Calculated properties

compound & space group & theory & result \\
\hline
UCr$_3$Na$_3$Se$_8$ & R$\bar{3}$m, rhombohedral & r2SCAN shifted to the HSE06 gap & computed optical absorption onset relative to E$_g$ 0.27 eV; photon energy at which the direct absorption coefficient reaches 10 μm⁻¹ 1.65 eV; α$_{dir}$(589 nm) 8.7 per μm; ideal PCE at 0.5 μm absorber thickness (direct transitions only) 24.3 % \\
Ba$_8$PdPt$_2$Au & P2/m & r2SCAN meta-GGA & modulus of elasticity in shear 8.9 GPa; Young's modulus 23.4 GPa; Poisson's ratio σ 0.32; D$_{calc}$ 5.47 g/cm^3; K 21.4 GPa; A^U 0.86 \\
SrAu$_2$Zn$_4$ & P4$_2$/mnm & r2SCAN meta-GGA & D(E$_F$) with spin-orbit interaction 0.34 per eV per atom \\
C$_6$H$_{10}$Cu$_4$I$_4$N$_8$S$_2$ & P-1 & r2SCAN+rVV10 & B$_0$ 17 GPa \\